Na7Pr16MnRu7SiO48 in #2 was studied in r²SCAN+U, where its volume per atom equals 12.9 Å³ per atom. Within r²SCAN+rVV10, KPtVS4 in P42/mnm is found to have a ΔEf of -0.98 eV per atom. Within r²SCAN+rVV10, the (10-10) Na3Al13Te20 surface in #146 is found to have a surface energy per unit area of 0.35 J/m^2. Within r²SCAN+rVV10, the (100) Cs2Sr3Ti4O11F2 surface in #42 is found to have an ionization energy of 2.61 eV. Within r2SCAN, KY4Th3As6Te2 in R-3m is found to have a bulk modulus K of 67 GPa. the (111) LaNiGa2 surface in #63 (ISPIN = 1) was studied in r2SCAN, where its work function Φ equals 3.64 eV. Cd31TcTe24Se8 in #35 was studied in r²SCAN+rVV10, where its volume per atom equals 32.9 Å³ per atom. Within r²SCAN+rVV10, ScOF in P42/m is found to have a bulk modulus K of 133 GPa. Ba2Sr2Hf3Nb4O15 in #127 was studied in r2SCAN, where its volume per atom equals 13.7 Å³ per atom. Within r²SCAN+rVV10, the (11-2) K2PbSnBr2Cl4 surface in #1 is found to have a surface energy per unit area of 0.24 J/m^2. Within r²SCAN+U, Sr2NiO4 in #139 is found to have a volume per atom of 12.9 Å³ per atom. Within HSE06, AuGaO2 in #131 is found to have a computed smallest direct gap of 2.86 eV and a computed Eg (with SOC) of 1.04 eV. Within r2SCAN, La2Pt6Si in #164 is found to have a shear modulus G of 49 GPa and a modulus of elasticity in tension of 133 GPa. the (0001) Li4Ca4Si2S5 surface in #164 was studied in r2SCAN, where its surface energy per unit area equals 0.36 J/m^2. LiMgBeInTe4 in #82 was studied in r²SCAN+rVV10, where its computed energy gap equals 2.07 eV. Within r²SCAN+U, tetragonal spinel CuCr2O4 is found to have a density of 5.39 g/cm3 and an energy relative to competing phases of 5 meV per atom. Experimentally, CuCr2O4 (I41/amd) has a density of 5.4 g/cm³ (tetragonal spinel). Within r2SCAN, the (110) Cu5ZnSe4 surface in #81 is found to have a surface energy per unit area of 0.43 J/m^2. Tl2Co5O10 in #2 was studied in r2SCAN, where its magnetic moment equals 0.00 μB/atom. Within PBEsol, KHfTa2N4 in #164 is found to have a bulk modulus K of 197 GPa. OsSbP in #14 was studied in HSE06, where its computed energy gap equals 0.96 eV. GdLu7Mo11O44(SO4) in P1 was studied in r2SCAN, where its density equals 4.04 g/cm3, its energy relative to competing phases equals 4 meV per atom and its cohesive energy per atom equals 6.13 eV per atom. ErCo3Si2 in C2/m was studied in r2SCAN, where its shear modulus G equals 86 GPa and its modulus of elasticity in tension equals 215 GPa. Within r2SCAN, CsTa9W4GaBi4 in #51 is found to have a computed energy gap of 0.00 eV. Within HSE06, Na3VSe4 in #14 is found to have a computed smallest direct gap of 1.87 eV.